Simulation summary

PET-OMAD-S (machine-learned potential) predicts that a sheet of NbWTeS3 has a mixing energy relative to isostructural NbWS₄ and NbWTe₄ sheets of -2.841 meV/atom.